First-principles data

Q: What does DFT (r2SCAN) give for P bound to the Ni vacancy in dinickel silicide (Pnma, orthorhombic) (most stable inequivalent Ni site, 8 Ni neighbours around P, a single Si moved off its own site onto an Ni site, including the vacancy formation energy, gaseous P2 as P source, Ni removed to elemental Ni) (remark: not checked against measurements)?
A: The dissolution energy neglecting zero-point vibrations is 1.08 eV and the zero-point-corrected energy of solution ΔE$_{sol}$ is 1.12 eV.